Formula & Symmetry & System & Theory & Formation energy at the VBM for charge state 0 [eV] \\
\hline
Ti$_{3}$GeO$_{8}$ & C222 & Ge antisite on the Ti site, Wyckoff 2a (0, 0, 0), at the chemical potential limit that most favors the defect & r²SCAN with HSE06 band edges & 0.32 \\